DFT-r2SCAN predicts that Sr2Pd3CuAl4 in P-4m2, #115 has a plasma frequency ωp of 4.95 eV, a √⟨v_F²⟩ of 6.04 ×10⁵ m/s, a ρ0λ product of 12.8 ×10⁻¹⁶ Ω m², a lowest free-carrier plasma energy of 3.96 eV, a max. plasma freq. of 5.38 eV and a ρ × λ (best axis) of 10.4 ×10⁻¹⁶ Ω m².

DFT-r2SCAN predicts that Y6PSe2S3 in C2/m, #12 has a plasma frequency ωp of 3.92 eV, a √⟨v_F²⟩ of 5.90 ×10⁵ m/s, a ρ0λ product of 20.2 ×10⁻¹⁶ Ω m², a lowest free-carrier plasma energy of 3.58 eV, a max. plasma freq. of 4.22 eV and a ρ × λ (best axis) of 17.9 ×10⁻¹⁶ Ω m².

DFT-r2SCAN gives LaRhGa2Si in Imm2, #44 a plasma frequency ωp of 3.81 eV, a √⟨v_F²⟩ of 4.99 ×10⁵ m/s, a ρ0λ product of 17.9 ×10⁻¹⁶ Ω m², a lowest free-carrier plasma energy of 3.69 eV, a max. plasma freq. of 4.00 eV and a ρ × λ (best axis) of 16.5 ×10⁻¹⁶ Ω m².

DFT-r2SCAN gives Ba2In17 in R-3m, #166 a plasma frequency ωp of 4.50 eV, a √⟨v_F²⟩ of 7.14 ×10⁵ m/s, a ρ0λ product of 18.6 ×10⁻¹⁶ Ω m², a lowest free-carrier plasma energy of 4.29 eV, a max. plasma freq. of 4.89 eV and a ρ × λ (best axis) of 16.5 ×10⁻¹⁶ Ω m².

r2SCAN+U+rVV10 predicts that cesium tetrachlorochromate(II) (Cs2CrCl4) in I4/mmm, #139 has a plasma frequency ωp of 1.30 eV, a √⟨v_F²⟩ of 4.49 ×10⁵ m/s, a ρ0λ product of 135 ×10⁻¹⁶ Ω m², a lowest free-carrier plasma energy of 0.10 eV, a max. plasma freq. of 1.59 eV and a ρ × λ (best axis) of 90.4 ×10⁻¹⁶ Ω m².

DFT-r2SCAN predicts that CaIn5 in Cmmm, #65 has a plasma frequency ωp of 6.18 eV, a √⟨v_F²⟩ of 9.85 ×10⁵ m/s, a ρ0λ product of 13.6 ×10⁻¹⁶ Ω m², a lowest free-carrier plasma energy of 5.04 eV, a max. plasma freq. of 6.77 eV and a ρ × λ (best axis) of 12.0 ×10⁻¹⁶ Ω m².

DFT-r2SCAN predicts that Ti2FeSb in P2_1/m, #11 has a plasma frequency ωp of 2.08 eV, a √⟨v_F²⟩ of 2.33 ×10⁵ m/s, a ρ0λ product of 28.7 ×10⁻¹⁶ Ω m², a lowest free-carrier plasma energy of 1.81 eV, a max. plasma freq. of 2.29 eV and a ρ × λ (best axis) of 25.8 ×10⁻¹⁶ Ω m².

DFT-r2SCAN gives Y3CuIn5 in P-62m, #189 a plasma frequency ωp of 3.18 eV, a √⟨v_F²⟩ of 4.77 ×10⁵ m/s, a ρ0λ product of 24.7 ×10⁻¹⁶ Ω m², a lowest free-carrier plasma energy of 2.50 eV, a max. plasma freq. of 3.47 eV and a ρ × λ (best axis) of 21.9 ×10⁻¹⁶ Ω m².

DFT-r2SCAN predicts that Sc3Cu4Ge2Si2 in Immm, #71 has a plasma frequency ωp of 3.16 eV, a √⟨v_F²⟩ of 5.78 ×10⁵ m/s, a ρ0λ product of 30.2 ×10⁻¹⁶ Ω m², a lowest free-carrier plasma energy of 2.34 eV, a max. plasma freq. of 3.76 eV and a ρ × λ (best axis) of 23.9 ×10⁻¹⁶ Ω m².

DFT-r2SCAN predicts that ZnPdRh2O6 in Cmmm, #65 has a plasma frequency ωp of 1.77 eV, a √⟨v_F²⟩ of 1.62 ×10⁵ m/s, a ρ0λ product of 28.7 ×10⁻¹⁶ Ω m², a lowest free-carrier plasma energy of 1.36 eV, a max. plasma freq. of 2.36 eV and a ρ × λ (best axis) of 19.7 ×10⁻¹⁶ Ω m².

r2SCAN+rVV10 gives La3Cu2Te7 in Ama2, #40 a plasma frequency ωp of 3.39 eV, a √⟨v_F²⟩ of 13.5 ×10⁵ m/s, a ρ0λ product of 57.5 ×10⁻¹⁶ Ω m², a lowest free-carrier plasma energy of 0.13 eV, a max. plasma freq. of 5.88 eV and a ρ × λ (best axis) of 19.2 ×10⁻¹⁶ Ω m².

DFT-r2SCAN predicts that Ag2Ga6Al in R3 has a plasma frequency ωp of 7.01 eV, a √⟨v_F²⟩ of 9.88 ×10⁵ m/s, a ρ0λ product of 10.7 ×10⁻¹⁶ Ω m², a lowest free-carrier plasma energy of 6.97 eV, a max. plasma freq. of 7.04 eV and a ρ × λ (best axis) of 10.6 ×10⁻¹⁶ Ω m².

DFT-r2SCAN gives LaFeAl in C2/m, #12 a plasma frequency ωp of 1.56 eV, a √⟨v_F²⟩ of 2.33 ×10⁵ m/s, a ρ0λ product of 50.9 ×10⁻¹⁶ Ω m², a lowest free-carrier plasma energy of 1.39 eV, a max. plasma freq. of 1.66 eV and a ρ × λ (best axis) of 44.3 ×10⁻¹⁶ Ω m².

r2SCAN+rVV10 predicts that Ba7SrPd3 in Cm, #8 has a plasma frequency ωp of 1.65 eV, a √⟨v_F²⟩ of 3.29 ×10⁵ m/s, a ρ0λ product of 62.9 ×10⁻¹⁶ Ω m², a lowest free-carrier plasma energy of 1.52 eV, a max. plasma freq. of 1.74 eV and a ρ × λ (best axis) of 57.3 ×10⁻¹⁶ Ω m².

DFT-r2SCAN gives Sr3PdAu3 in C2/m a plasma frequency ωp of 3.03 eV, a √⟨v_F²⟩ of 5.04 ×10⁵ m/s, a ρ0λ product of 29.8 ×10⁻¹⁶ Ω m², a lowest free-carrier plasma energy of 2.77 eV, a max. plasma freq. of 3.28 eV and a ρ × λ (best axis) of 26.8 ×10⁻¹⁶ Ω m².

DFT-r2SCAN gives TiCu6Zn5 in Cmmm, #65 a plasma frequency ωp of 4.47 eV, a √⟨v_F²⟩ of 5.85 ×10⁵ m/s, a ρ0λ product of 16.0 ×10⁻¹⁶ Ω m², a lowest free-carrier plasma energy of 3.44 eV, a max. plasma freq. of 5.35 eV and a ρ × λ (best axis) of 10.9 ×10⁻¹⁶ Ω m².

DFT-r2SCAN gives Sr4RhPt in C2/c, #15 a plasma frequency ωp of 2.27 eV, a √⟨v_F²⟩ of 3.81 ×10⁵ m/s, a ρ0λ product of 38.6 ×10⁻¹⁶ Ω m², a lowest free-carrier plasma energy of 1.78 eV, a max. plasma freq. of 2.87 eV and a ρ × λ (best axis) of 25.6 ×10⁻¹⁶ Ω m².

DFT-r2SCAN predicts that Rh2ZnGa2 in P4/mbm, #127 has a plasma frequency ωp of 5.44 eV, a √⟨v_F²⟩ of 6.90 ×10⁵ m/s, a ρ0λ product of 12.2 ×10⁻¹⁶ Ω m², a lowest free-carrier plasma energy of 4.43 eV, a max. plasma freq. of 5.87 eV and a ρ × λ (best axis) of 10.7 ×10⁻¹⁶ Ω m².

DFT-r2SCAN predicts that Ti2MnIr2AuGa2 in Pmm2, #25 has a plasma frequency ωp of 2.07 eV, a √⟨v_F²⟩ of 3.37 ×10⁵ m/s, a ρ0λ product of 39.9 ×10⁻¹⁶ Ω m², a lowest free-carrier plasma energy of 1.37 eV, a max. plasma freq. of 2.69 eV and a ρ × λ (best axis) of 23.4 ×10⁻¹⁶ Ω m².

DFT-r2SCAN gives Ba2Ag4Sn3Ge in P-4m2 a plasma frequency ωp of 4.56 eV, a √⟨v_F²⟩ of 6.71 ×10⁵ m/s, a ρ0λ product of 16.4 ×10⁻¹⁶ Ω m², a lowest free-carrier plasma energy of 3.28 eV, a max. plasma freq. of 5.09 eV and a ρ × λ (best axis) of 13.2 ×10⁻¹⁶ Ω m².

DFT-r2SCAN gives Ni4Cu2Zn3 in C2/m, #12 a plasma frequency ωp of 5.01 eV, a √⟨v_F²⟩ of 4.11 ×10⁵ m/s, a ρ0λ product of 9.19 ×10⁻¹⁶ Ω m², a lowest free-carrier plasma energy of 4.71 eV, a max. plasma freq. of 5.53 eV and a ρ × λ (best axis) of 8.47 ×10⁻¹⁶ Ω m².

DFT-r2SCAN predicts that Mg2Ir2Zn in Immm, #71 has a plasma frequency ωp of 4.56 eV, a √⟨v_F²⟩ of 5.65 ×10⁵ m/s, a ρ0λ product of 14.9 ×10⁻¹⁶ Ω m², a lowest free-carrier plasma energy of 2.03 eV, a max. plasma freq. of 5.59 eV and a ρ × λ (best axis) of 10.3 ×10⁻¹⁶ Ω m².

r2SCAN+rVV10 gives PdVSe4 in C2/m, #12 a plasma frequency ωp of 2.04 eV, a √⟨v_F²⟩ of 2.99 ×10⁵ m/s, a ρ0λ product of 37.9 ×10⁻¹⁶ Ω m², a lowest free-carrier plasma energy of 1.38 eV, a max. plasma freq. of 2.45 eV and a ρ × λ (best axis) of 25.3 ×10⁻¹⁶ Ω m².

DFT-r2SCAN gives Sr2Pd5Ga5 in Pmmm, #47 a plasma frequency ωp of 4.53 eV, a √⟨v_F²⟩ of 5.90 ×10⁵ m/s, a ρ0λ product of 16.2 ×10⁻¹⁶ Ω m², a lowest free-carrier plasma energy of 3.93 eV, a max. plasma freq. of 5.22 eV and a ρ × λ (best axis) of 13.3 ×10⁻¹⁶ Ω m².

DFT-r2SCAN gives LaNi4Sn2 in I4/mcm, #140 a plasma frequency ωp of 3.07 eV, a √⟨v_F²⟩ of 3.32 ×10⁵ m/s, a ρ0λ product of 18.3 ×10⁻¹⁶ Ω m², a lowest free-carrier plasma energy of 2.79 eV, a max. plasma freq. of 3.56 eV and a ρ × λ (best axis) of 14.1 ×10⁻¹⁶ Ω m².

DFT-r2SCAN gives Ta4Nb4Pd in I4/mmm a plasma frequency ωp of 4.95 eV, a √⟨v_F²⟩ of 4.54 ×10⁵ m/s, a ρ0λ product of 10.2 ×10⁻¹⁶ Ω m², a lowest free-carrier plasma energy of 4.49 eV, a max. plasma freq. of 5.76 eV and a ρ × λ (best axis) of 7.66 ×10⁻¹⁶ Ω m².

DFT-r2SCAN gives Sc2Pd2Ge in C2/c, #15 a plasma frequency ωp of 2.29 eV, a √⟨v_F²⟩ of 2.88 ×10⁵ m/s, a ρ0λ product of 28.5 ×10⁻¹⁶ Ω m², a lowest free-carrier plasma energy of 1.99 eV, a max. plasma freq. of 2.65 eV and a ρ × λ (best axis) of 22.1 ×10⁻¹⁶ Ω m².

DFT-r2SCAN gives YMgAg4 in C2/m, #12 a plasma frequency ωp of 5.23 eV, a √⟨v_F²⟩ of 7.08 ×10⁵ m/s, a ρ0λ product of 13.3 ×10⁻¹⁶ Ω m², a lowest free-carrier plasma energy of 5.10 eV, a max. plasma freq. of 5.42 eV and a ρ × λ (best axis) of 12.6 ×10⁻¹⁶ Ω m².

DFT-r2SCAN predicts that La2Pd3AgSn4 in P-4m2 has a plasma frequency ωp of 4.76 eV, a √⟨v_F²⟩ of 6.89 ×10⁵ m/s, a ρ0λ product of 15.2 ×10⁻¹⁶ Ω m², a lowest free-carrier plasma energy of 4.03 eV, a max. plasma freq. of 5.09 eV and a ρ × λ (best axis) of 13.2 ×10⁻¹⁶ Ω m².

DFT-r2SCAN predicts that CaIr6Ga12 in R-3m, #166 has a plasma frequency ωp of 3.48 eV, a √⟨v_F²⟩ of 5.08 ×10⁵ m/s, a ρ0λ product of 22.7 ×10⁻¹⁶ Ω m², a lowest free-carrier plasma energy of 3.08 eV, a max. plasma freq. of 3.67 eV and a ρ × λ (best axis) of 21.6 ×10⁻¹⁶ Ω m².

DFT-r2SCAN gives Ti2ZnAl in P4/mmm, #123 a plasma frequency ωp of 4.08 eV, a √⟨v_F²⟩ of 4.71 ×10⁵ m/s, a ρ0λ product of 14.8 ×10⁻¹⁶ Ω m², a lowest free-carrier plasma energy of 3.37 eV, a max. plasma freq. of 4.39 eV and a ρ × λ (best axis) of 13.0 ×10⁻¹⁶ Ω m².

DFT-r2SCAN gives BaAgAuZn in R3m a plasma frequency ωp of 4.93 eV, a √⟨v_F²⟩ of 7.12 ×10⁵ m/s, a ρ0λ product of 15.9 ×10⁻¹⁶ Ω m², a lowest free-carrier plasma energy of 3.11 eV, a max. plasma freq. of 5.63 eV and a ρ × λ (best axis) of 13.0 ×10⁻¹⁶ Ω m².